Relaxed structures from a DFT study of interstitial O near the interface of Al2O3 on cation-terminated In0.5Ga0.5As(001)

They can include metastable forms and reference structures, such as a clean host or a free molecule. Learned potentials proposed many of the starting structures, and made any amorphous part.

A periodic cell (Al58As48Ga28H2In28O99, charge -1, net moment 1 μB), relaxed in r2SCAN:
263
Lattice="11.849 0 0 0 11.7451 0 0.4268 0.5867 31.418" pbc="T T T"
In 0.457 0.175 0.036
In 6.343 5.8 0.131
O 7.984 10.686 0.095
Ga 2.658 3.366 0.266
In 11.424 6.685 0.268
In 6.143 0.009 0.425
Ga 8.523 3.589 0.549
Ga 2.924 9.211 0.897
Ga 9.02 9.354 0.875
O 7.384 4.693 1.636
As 4.18 4.887 1.56
As 10.395 4.746 1.664
As 7.446 7.715 1.73
As 1.701 1.688 1.843
As 7.551 1.696 1.787
As 1.495 7.566 1.887
As 10.597 10.828 1.929
As 4.426 10.681 2.048
Ga 8.519 5.823 2.863
In 5.92 3.438 2.98
In 0.097 3.231 3.165
Ga 9.023 0.351 3.29
Ga 2.988 6.147 3.274
Ga 3.016 0.424 3.438
In 6.01 9.084 3.388
In 11.865 9.144 3.444
As 10.156 7.581 4.638
As 4.455 1.926 4.715
As 10.299 1.893 4.742
As 1.627 4.705 4.738
As 7.479 4.655 4.773
As 4.316 7.658 4.769
As 1.696 10.598 4.822
As 7.643 10.612 4.755
In 11.852 6.272 6.125
In 6.006 0.376 6.158
In 11.893 0.369 6.187
Ga 3.03 3.274 6.207
Ga 8.925 3.299 6.234
In 5.971 6.214 6.213
Ga 9.017 9.108 6.186
Ga 3.025 9.143 6.282
As 1.666 1.806 7.674
As 7.598 1.792 7.693
As 4.381 4.739 7.682
As 10.326 4.758 7.662
As 1.643 7.646 7.677
As 7.591 7.689 7.666
As 4.427 10.633 7.67
As 10.318 10.619 7.665
Ga 3.033 0.33 9.125
Ga 8.964 0.32 9.144
In 5.992 3.274 9.138
In 11.905 3.271 9.131
Ga 3.018 6.192 9.131
Ga 8.95 6.208 9.116
In 5.992 9.143 9.143
In 11.896 9.135 9.126
As 4.396 1.796 10.597
As 10.332 1.78 10.614
As 7.604 4.748 10.597
As 1.649 4.75 10.599
As 4.402 7.632 10.595
As 10.325 7.641 10.607
As 1.65 10.603 10.579
As 7.607 10.587 10.609
Ga 3.018 3.278 12.022
Ga 8.977 3.282 12.044
Ga 2.989 9.088 11.994
In 11.92 0.303 12.097
In 6.036 0.355 12.052
In 6.025 6.201 12.098
In 11.92 6.194 12.112
Ga 8.949 9.089 12.059
As 4.386 10.547 13.372
As 1.647 1.863 13.502
As 7.622 1.857 13.515
As 4.401 4.701 13.508
As 10.305 10.529 13.523
As 10.349 4.687 13.576
As 7.644 7.629 13.601
As 1.656 7.689 13.574
Ga 3.065 0.311 14.754
Ga 8.982 0.337 14.908
In 5.975 9.179 14.908
In 5.956 3.236 15.023
Ga 3.041 6.162 14.951
In 11.925 3.256 15.123
Ga 9.008 6.108 15.086
In 11.792 9.026 15.086
As 1.607 10.731 16.208
As 4.499 1.495 16.331
As 7.458 10.796 16.314
As 4.495 7.595 16.388
As 10.372 1.615 16.508
As 7.639 4.573 16.538
As 1.768 4.741 16.501
As 10.378 7.464 16.7
Ga 2.898 9.083 17.406
Ga 8.755 9.138 17.498
Ga 3.072 2.93 17.621
In 6.409 6.471 17.799
In 0.427 0.499 18.019
Ga 8.883 2.854 18.008
O 1.529 8.026 18.145
In 6.092 0.415 18.282
In 0.503 6.207 18.327
O 7.377 8.188 18.387
O 1.63 2.134 18.573
O 7.878 1.506 18.905
O 4.35 3.343 18.927
H 9.643 3.751 19.021
O 2.82 10.045 19.085
O 8.757 10.184 19.118
O 3.381 6.025 19.498
O 4.338 0.709 19.573
Al 1.369 9.008 19.585
O 5.738 10.262 19.673
O 0.75 4.621 19.763
Al 4.595 4.845 19.779
O 6.083 5.84 19.784
Al 7.234 9.314 19.766
O 11.511 9.328 19.822
O 11.697 11.751 19.945
Al 1.174 2.954 20.067
Al 10.215 10.64 20.119
Al 4.056 10.799 20.14
O 11.807 6.947 20.456
Al 4.404 2.25 20.558
Al 8.049 1.467 20.726
O 11.487 2.494 20.8
O 6.305 2.196 20.859
O 2.287 8.322 20.934
Al 3.12 6.814 20.988
O 9.611 0.482 21.09
O 2.63 2.926 21.076
Al 0.484 5.506 21.25
O 7.217 8.21 21.187
Al 11.026 8.329 21.325
O 4.786 4.018 21.357
Al 6.224 6.711 21.362
O 9.609 9.53 21.396
O 8.598 3.087 21.477
Al 11.454 0.839 21.625
O 3.218 10.609 21.792
Al 10.322 3.276 21.933
Al 6.735 3.677 21.884
O 7.377 11.901 21.87
O 2.151 5.657 21.979
O 4.574 6.921 21.972
O 4.344 1.18 22.135
O 10.984 4.9 22.226
O 6.96 5.423 22.339
O 1.285 0.917 22.358
Al 3.092 4.072 22.43
O 9.924 7.373 22.455
Al 8.521 8.533 22.484
O 0.363 9.029 22.501
Al 2.179 9.238 22.467
Al 6.023 1.06 22.578
Al 9.015 11.459 22.778
Al 2.909 12.106 22.791
O 10.899 11.408 22.993
O 11.042 2.299 23.228
O 6.551 2.669 23.318
Al 10.296 6.013 23.493
O 1.623 3.735 23.584
O 2.898 8.081 23.622
O 4.183 4.731 23.684
O 8.571 9.939 23.651
Al 1.073 2.044 23.769
Al 3.816 6.537 23.806
O 7.64 7.651 23.809
Al 11.823 10.189 23.806
O 8.881 1.138 23.899
Al 7.305 5.953 24.035
O 1.801 10.3 24.066
O 8.977 5.133 24.23
O 2.84 1.279 24.323
O 6.226 12.169 24.326
O 11.766 6.333 24.444
Al 7.378 1.75 24.551
Al 1.193 5.08 24.73
O 5.306 6.791 24.706
Al 10.336 1.652 24.894
Al 2.407 8.944 25.098
Al 8.193 8.9 25.081
O 12.123 1.403 25.19
Al 5.064 4.629 25.234
O 6.82 4.763 25.238
O 2.636 5.926 25.226
O 11.017 9.501 25.201
O 6.372 9.506 25.345
O 9.482 7.518 25.561
Al 8.56 4.115 25.734
Al 11.405 7.727 25.728
Al 3.756 1.427 25.846
O 10.273 3.324 25.8
Al 6.14 11.193 25.813
O 4.673 2.995 25.933
Al 5.41 8.134 25.872
O 7.875 2.485 26
O 1.249 8.28 26.221
O 3.737 8.698 26.206
O 9.772 12.212 26.238
O 1.067 4.251 26.296
O 4.625 11.757 26.471
O 8.589 9.678 26.662
Al 10.284 10.475 26.658
Al 0.808 0.965 26.776
O 4.53 5.341 26.87
Al 2.643 5.05 27.015
O 12.147 11.09 26.971
O 2.452 1.42 27.073
Al 11.469 3.587 27.104
O 11.146 6.512 27.074
Al 9.379 6.621 27.082
O 6.561 7.466 27.077
O 7.007 12.002 27.175
O 8.701 5.03 27.267
Al 8.487 1.291 27.369
Al 2.62 8.023 27.595
Al 4.89 3.619 27.72
O 11.627 1.966 27.821
O 1.919 6.387 27.976
Al 7.611 8.843 28.023
Al 5.589 6.324 28.133
O 10.829 9.385 28.135
O 3.143 3.743 28.168
Al 5.474 12.002 28.325
O 4.969 2.02 28.415
O 4.161 7.52 28.423
O 6.008 9.726 28.39
O 8.569 2.658 28.505
O 6.217 4.626 28.474
Al 12.111 6.129 28.483
O 8.849 7.473 28.463
Al 0.436 10.266 28.497
Al 3.159 1.866 28.707
O 11.771 4.402 28.699
O 2.015 9.437 28.682
Al 7.953 4.232 28.766
O 9.36 12.065 28.788
O 3.766 11.813 29.084
Al 10.832 1.177 29.236
Al 9.978 8.482 29.441
Al 5.171 8.579 29.416
O 8.443 9.549 29.467
O 11.943 11.555 29.65
O 6.202 7.165 29.725
O 11.446 7.182 29.672
Al 3.01 10.457 29.784
Al 8.176 11.217 29.768
O 6.573 11.989 29.806
O 1.896 2.074 29.912
Al 0.694 3.407 30.019
O 8.179 4.861 30.427
O 11.23 2.289 30.559
O 4.173 9.364 30.611
H 4.216 3.353 30.782
O 1.486 4.603 31.028
O 10.428 8.834 31.166
O 2.182 10.828 31.285

A periodic cell (Al58As48Ga28H2In28O99, charge -2), relaxed in r2SCAN:
263
Lattice="11.849 0 0 0 11.7451 0 0.4268 0.5867 31.418" pbc="T T T"
In 0.488 0.154 0.022
O 7.802 10.522 0.164
In 11.341 6.562 0.313
Ga 2.703 3.533 0.388
O 8.348 1.832 0.462
In 5.964 11.581 0.456
Ga 2.82 9.079 0.864
Ga 8.895 9.217 0.943
As 4.139 5.16 1.616
As 10.16 4.701 1.714
As 1.652 1.726 1.81
As 7.365 7.498 1.753
As 10.44 10.87 1.846
As 7.291 1.588 1.862
As 1.355 7.519 1.908
As 4.275 10.529 2.082
In 5.779 3.567 2.875
In 11.818 3.212 3.125
Ga 8.753 6.175 3.233
Ga 8.88 0.298 3.32
In 11.799 9.243 3.315
Ga 2.938 0.398 3.4
Ga 2.791 6.083 3.35
In 5.949 8.944 3.358
As 4.428 1.921 4.638
As 10.211 1.841 4.728
As 7.434 4.671 4.679
As 10.216 7.636 4.697
As 1.475 4.613 4.799
As 4.195 7.619 4.785
As 7.514 10.539 4.767
As 1.616 10.598 4.821
In 5.926 0.362 6.128
In 11.816 0.354 6.175
Ga 2.979 3.222 6.165
Ga 8.833 3.263 6.167
In 5.885 6.169 6.156
In 11.8 6.194 6.19
Ga 8.878 9.081 6.19
Ga 2.963 9.132 6.258
As 10.249 10.578 7.645
As 1.614 1.775 7.662
As 7.525 1.772 7.672
As 4.32 4.696 7.661
As 10.207 4.718 7.662
As 1.583 7.64 7.68
As 7.502 7.628 7.659
As 4.353 10.63 7.66
Ga 2.976 0.316 9.113
Ga 8.907 0.3 9.101
In 5.941 3.258 9.117
In 11.854 3.258 9.09
Ga 2.973 6.172 9.094
Ga 8.877 6.182 9.113
In 5.936 9.138 9.104
In 11.839 9.123 9.115
As 4.351 1.781 10.588
As 10.29 1.759 10.584
As 1.603 4.736 10.574
As 7.548 4.724 10.605
As 4.362 7.617 10.572
As 10.272 7.622 10.595
As 1.604 10.586 10.577
As 7.561 10.572 10.588
In 6.006 0.35 12.026
Ga 2.982 3.273 11.994
Ga 8.951 3.266 12.017
Ga 2.962 9.077 11.969
Ga 8.914 9.082 12.034
In 11.886 0.302 12.074
In 5.988 6.204 12.082
In 11.89 6.189 12.084
As 4.363 10.539 13.356
As 7.604 1.845 13.499
As 1.623 1.856 13.487
As 4.372 4.695 13.49
As 10.278 10.522 13.507
As 10.331 4.675 13.558
As 7.623 7.623 13.59
As 1.636 7.678 13.556
Ga 3.052 0.313 14.733
Ga 8.978 0.341 14.892
Ga 3.029 6.161 14.93
In 5.97 9.189 14.885
In 5.946 3.238 14.992
In 11.923 3.262 15.104
Ga 8.998 6.101 15.062
In 11.787 9.032 15.058
As 1.6 10.735 16.198
As 4.505 1.49 16.31
As 7.467 10.792 16.304
As 4.498 7.599 16.363
As 10.377 1.619 16.496
As 7.628 4.571 16.52
As 1.774 4.74 16.492
As 10.384 7.46 16.678
Ga 2.913 9.095 17.378
Ga 8.783 9.145 17.481
Ga 3.105 2.94 17.605
In 6.421 6.491 17.772
In 0.445 0.522 18.009
Ga 8.895 2.871 17.985
O 1.561 8.027 18.136
In 6.125 0.429 18.255
In 0.509 6.221 18.301
O 7.403 8.198 18.374
O 1.668 2.145 18.564
O 7.908 1.516 18.9
O 4.393 3.349 18.912
H 9.654 3.773 18.996
O 2.86 10.051 19.066
O 8.805 10.188 19.11
O 3.449 6.04 19.487
O 4.386 0.719 19.566
Al 1.416 9.008 19.573
Al 7.275 9.327 19.749
O 5.778 10.267 19.667
O 0.809 4.647 19.75
Al 4.653 4.851 19.761
O 6.14 5.848 19.765
O 11.564 9.352 19.818
O 11.737 11.776 19.944
Al 1.224 2.976 20.053
Al 10.263 10.663 20.111
Al 4.101 10.805 20.119
Al 4.448 2.259 20.548
O 11.868 6.976 20.453
Al 8.095 1.481 20.719
O 11.535 2.519 20.779
O 6.353 2.21 20.862
O 2.345 8.331 20.921
Al 3.187 6.828 20.975
O 9.656 0.504 21.088
O 2.681 2.944 21.062
Al 0.551 5.531 21.236
O 7.278 8.224 21.171
O 4.837 4.03 21.344
Al 6.284 6.726 21.334
Al 11.087 8.361 21.321
O 9.668 9.562 21.396
O 8.65 3.104 21.47
Al 11.504 0.872 21.627
O 3.278 10.62 21.772
Al 10.379 3.302 21.919
Al 6.793 3.69 21.88
O 7.426 11.917 21.872
O 2.217 5.675 21.97
O 4.641 6.943 21.961
O 4.391 1.194 22.132
O 11.054 4.92 22.212
O 7.011 5.441 22.316
O 1.346 0.928 22.351
Al 3.161 4.088 22.414
O 9.986 7.402 22.439
Al 2.245 9.253 22.448
Al 8.578 8.557 22.472
O 0.428 9.06 22.501
Al 6.071 1.079 22.573
Al 9.065 11.478 22.773
Al 2.963 12.103 22.795
O 10.949 11.434 22.997
O 11.106 2.292 23.192
O 6.611 2.682 23.319
Al 10.376 6.05 23.476
O 1.696 3.749 23.57
O 2.974 8.105 23.608
O 8.628 9.959 23.645
O 4.256 4.749 23.669
Al 1.151 2.056 23.764
Al 3.897 6.56 23.796
O 7.693 7.676 23.793
Al 11.9 10.232 23.803
O 8.925 1.156 23.907
Al 7.364 5.978 24.005
O 1.89 10.344 24.036
O 9.042 5.152 24.151
O 2.902 1.298 24.319
O 6.261 12.186 24.326
O 11.864 6.358 24.408
Al 7.417 1.761 24.568
Al 1.293 5.106 24.709
O 5.377 6.802 24.713
Al 10.414 1.643 24.86
Al 8.258 8.92 25.073
Al 2.503 8.992 25.076
O 0.345 1.389 25.174
Al 5.14 4.646 25.224
O 6.901 4.759 25.186
O 2.74 5.943 25.227
O 11.115 9.544 25.21
O 6.437 9.521 25.35
O 9.584 7.537 25.482
Al 8.658 4.115 25.62
O 10.365 3.334 25.695
Al 11.515 7.765 25.68
Al 6.163 11.201 25.805
Al 3.802 1.453 25.852
O 4.745 3.008 25.924
Al 5.483 8.143 25.895
O 7.94 2.502 26.019
O 1.346 8.312 26.176
O 3.823 8.759 26.189
O 9.847 12.201 26.225
O 1.154 4.279 26.265
O 4.656 11.77 26.478
O 8.676 9.675 26.657
Al 10.375 10.474 26.691
Al 0.847 1.014 26.798
O 4.654 5.338 26.891
Al 11.525 3.651 27.045
Al 2.728 5.093 27.022
O 11.246 6.596 27.04
Al 9.481 6.665 27.018
O 6.68 7.455 27.037
O 12.197 11.142 27.03
O 2.5 1.468 27.077
O 8.87 5.038 27.118
O 7.037 12.022 27.149
Al 8.567 1.218 27.318
Al 2.698 8.089 27.586
Al 4.996 3.632 27.714
O 11.67 2.051 27.793
O 2.002 6.447 27.953
Al 7.685 8.831 28.022
Al 5.744 6.309 28.124
O 3.231 3.786 28.177
O 10.89 9.456 28.215
Al 5.504 12.031 28.326
O 5.016 2.039 28.412
O 9.047 2.626 28.387
O 6.456 4.554 28.393
O 4.257 7.539 28.365
O 8.942 7.481 28.411
O 6.078 9.681 28.417
Al 12.192 6.22 28.461
Al 8.241 4.185 28.583
O 11.892 4.49 28.62
Al 0.441 10.415 28.613
Al 3.198 1.915 28.719
O 2.037 9.509 28.661
O 9.306 12.035 28.808
O 3.805 11.851 29.106
Al 10.619 1.462 29.159
Al 5.262 8.505 29.457
Al 10.025 8.477 29.466
O 8.488 9.523 29.474
O 6.282 7.072 29.708
O 11.508 7.214 29.682
O 11.82 11.791 29.67
Al 3.094 10.445 29.761
Al 8.157 11.174 29.823
O 6.577 12.004 29.804
O 1.872 2.115 29.876
Al 0.817 3.536 29.953
O 8.867 4.832 30.069
O 11.117 2.677 30.473
O 4.205 9.324 30.601
H 4.17 3.419 30.85
O 1.53 4.71 31.024
O 10.376 8.759 31.22
O 2.151 10.774 31.206
Ga 9.771 3.82 31.3
In 7.089 5.834 31.348

A periodic cell (Al58As48Ga28H2In28O99), relaxed in HSE06:
263
Lattice="11.849 0 0 0 11.7451 0 0.4268 0.5867 31.418" pbc="T T T"
In 0.511 0.133 0.047
Ga 2.72 3.324 0.237
O 7.794 10.519 0.16
In 11.364 6.589 0.266
O 8.294 1.846 0.518
In 5.952 11.552 0.481
Ga 2.828 9.073 0.82
Ga 8.945 9.254 0.869
As 4.412 4.776 1.508
As 10.232 4.685 1.667
As 1.702 1.669 1.818
As 1.471 7.409 1.833
As 7.522 7.444 1.783
As 7.337 1.455 1.935
As 10.529 10.779 1.874
As 4.3 10.459 2.083
In 11.869 3.166 3.109
In 5.858 3.301 3.129
Ga 3.072 6.052 3.193
Ga 8.872 6.047 3.267
In 5.968 8.882 3.34
In 11.891 9.1 3.31
Ga 8.985 0.216 3.352
Ga 2.967 0.308 3.413
As 1.663 4.581 4.631
As 4.441 1.756 4.736
As 10.299 1.788 4.728
As 7.513 4.603 4.721
As 10.297 7.536 4.695
As 7.595 10.426 4.725
As 4.303 7.524 4.776
As 1.645 10.51 4.812
In 0.096 6.085 6.124
In 6.017 0.214 6.167
In 11.873 0.28 6.193
Ga 3.014 3.172 6.175
Ga 8.921 3.188 6.2
In 5.966 6.091 6.208
Ga 3.006 9.049 6.245
Ga 8.948 8.989 6.197
As 10.325 4.654 7.629
As 10.299 10.507 7.635
As 1.652 1.72 7.655
As 7.582 1.696 7.661
As 4.37 4.626 7.661
As 1.635 7.563 7.66
As 7.563 7.57 7.671
As 4.405 10.523 7.658
Ga 8.956 0.228 9.117
Ga 3.028 0.251 9.107
In 5.987 3.176 9.121
In 11.903 3.186 9.121
Ga 3.022 6.108 9.108
Ga 8.966 6.115 9.101
In 5.983 9.057 9.138
In 11.889 9.051 9.11
As 4.393 1.715 10.582
As 10.329 1.694 10.588
As 1.639 4.682 10.577
As 7.597 4.665 10.568
As 4.402 7.55 10.583
As 10.325 7.565 10.591
As 1.639 10.531 10.557
As 7.591 10.518 10.592
In 6.036 0.291 12.043
Ga 3.018 3.215 12.002
Ga 8.977 3.21 12.019
Ga 2.992 9.028 11.977
Ga 8.949 9.025 12.038
In 11.927 0.241 12.082
In 6.036 6.13 12.081
In 11.929 6.136 12.098
As 4.385 10.496 13.364
As 1.643 1.81 13.489
As 7.615 1.802 13.5
As 4.406 4.644 13.488
As 10.351 4.632 13.548
As 10.307 10.476 13.5
As 1.655 7.64 13.559
As 7.638 7.577 13.582
Ga 3.07 12.016 14.755
Ga 8.989 0.289 14.891
Ga 3.053 6.119 14.932
In 5.985 9.14 14.893
In 5.963 3.196 15.008
In 11.931 3.223 15.101
Ga 9.016 6.063 15.064
In 11.807 9.001 15.066
As 1.599 10.71 16.214
As 4.506 1.473 16.334
As 7.459 10.762 16.303
As 4.505 7.564 16.371
As 10.37 1.595 16.486
As 7.634 4.55 16.521
As 1.767 4.712 16.485
As 10.391 7.437 16.671
Ga 2.913 9.064 17.398
Ga 8.772 9.114 17.488
Ga 3.086 2.923 17.631
In 6.425 6.46 17.788
In 0.429 0.519 18.004
Ga 8.875 2.834 17.994
O 1.543 8.014 18.145
In 6.107 0.405 18.27
In 0.509 6.207 18.294
O 7.39 8.174 18.378
O 1.634 2.142 18.58
O 7.857 1.51 18.919
O 4.358 3.353 18.937
H 9.648 3.728 19.005
O 2.854 10.032 19.072
O 8.781 10.171 19.102
O 3.403 6.04 19.504
O 4.377 0.723 19.59
Al 1.39 9.002 19.577
Al 7.252 9.315 19.741
O 5.765 10.277 19.657
O 0.754 4.648 19.752
Al 4.606 4.856 19.783
O 6.096 5.848 19.774
O 11.549 9.367 19.828
O 11.677 11.792 19.924
Al 1.19 2.983 20.065
Al 10.226 10.661 20.111
Al 4.078 10.81 20.127
O 11.833 6.985 20.451
Al 4.419 2.269 20.569
Al 8.051 1.502 20.74
O 11.507 2.525 20.811
O 6.317 2.238 20.892
O 2.312 8.342 20.931
Al 3.14 6.834 20.985
O 9.611 0.513 21.096
O 2.643 2.957 21.076
Al 0.501 5.541 21.234
O 7.237 8.23 21.175
Al 6.242 6.734 21.339
Al 11.056 8.367 21.32
O 4.793 4.047 21.367
O 9.637 9.554 21.384
O 8.615 3.122 21.485
Al 11.468 0.865 21.604
O 3.235 10.648 21.774
Al 10.342 3.309 21.932
Al 6.76 3.715 21.898
O 7.392 11.966 21.919
O 2.164 5.686 21.977
O 4.597 6.951 21.964
O 4.355 1.219 22.163
O 11.004 4.935 22.218
O 6.976 5.465 22.338
O 1.295 0.952 22.367
Al 3.117 4.109 22.42
O 9.945 7.416 22.447
Al 2.206 9.277 22.443
Al 8.544 8.576 22.47
O 0.39 9.072 22.506
Al 6.034 1.122 22.607
Al 9.032 11.525 22.788
Al 2.917 12.13 22.803
O 10.916 11.461 22.988
O 11.057 2.353 23.243
O 6.579 2.724 23.347
Al 10.327 6.06 23.473
O 1.658 3.772 23.587
O 2.938 8.131 23.603
O 8.602 9.99 23.634
O 4.206 4.784 23.68
Al 1.083 2.089 23.765
Al 3.86 6.591 23.785
O 7.652 7.72 23.81
Al 11.86 10.254 23.786
O 8.902 1.183 23.948
Al 7.316 6.022 24.024
O 1.845 10.361 24.032
O 8.994 5.214 24.22
O 2.848 1.304 24.343
O 6.231 0.497 24.376
O 11.801 6.389 24.418
Al 7.398 1.806 24.584
Al 1.24 5.143 24.696
O 5.334 6.85 24.709
Al 10.361 1.724 24.904
Al 2.454 9.009 25.06
Al 8.227 8.977 25.066
O 12.139 1.483 25.213
Al 5.085 4.676 25.222
O 6.842 4.817 25.221
O 2.68 5.981 25.221
O 11.078 9.599 25.214
O 6.41 9.586 25.379
O 9.527 7.612 25.518
Al 8.585 4.185 25.694
Al 11.452 7.808 25.672
O 10.291 3.406 25.772
Al 3.753 1.487 25.862
O 4.671 3.057 25.948
Al 5.446 8.199 25.868
Al 6.149 11.266 25.857
O 7.892 2.558 26.039
O 1.295 8.351 26.176
O 3.776 8.796 26.18
O 9.804 0.548 26.292
O 1.093 4.341 26.274
O 4.643 11.843 26.534
O 8.644 9.748 26.654
Al 10.34 10.547 26.674
Al 0.8 1.084 26.814
O 4.571 5.39 26.876
Al 2.664 5.142 26.993
O 11.178 6.63 27.034
Al 9.414 6.718 27.029
O 12.149 11.215 27.04
O 2.456 1.506 27.102
Al 11.484 3.708 27.066
O 6.608 7.518 27.064
O 8.749 5.119 27.213
O 7.012 12.094 27.217
Al 8.516 1.346 27.378
Al 2.649 8.136 27.556
Al 4.894 3.697 27.715
O 11.626 2.113 27.843
O 1.965 6.498 27.946
Al 7.665 8.912 28
Al 5.634 6.372 28.097
O 3.144 3.842 28.187
O 10.867 9.507 28.2
Al 5.468 12.134 28.345
O 4.961 2.124 28.449
O 6.295 4.66 28.45
Al 12.157 6.267 28.42
O 8.891 7.534 28.435
O 4.205 7.595 28.368
O 6.077 9.746 28.421
O 8.839 2.765 28.488
O 11.838 4.55 28.644
O 2.01 9.565 28.648
Al 0.418 10.456 28.592
Al 3.145 1.968 28.731
Al 8.043 4.3 28.679
O 9.277 12.161 28.872
O 3.771 11.922 29.138
Al 10.657 1.458 29.22
Al 10.011 8.531 29.433
Al 5.22 8.591 29.401
O 8.485 9.596 29.456
O 6.198 7.141 29.734
O 11.477 7.232 29.662
Al 3.066 10.497 29.741
O 11.813 11.808 29.703
Al 8.12 11.238 29.811
O 6.533 12.052 29.847
O 1.806 2.141 29.896
Al 0.761 3.573 29.95
O 8.394 4.893 30.359
O 11.028 2.764 30.474
O 4.192 9.38 30.569
H 4.197 3.238 30.707
O 1.573 4.667 31.039
O 10.396 8.775 31.183
O 2.142 10.769 31.211
Ga 9.656 3.838 31.323
In 6.989 6.257 31.406
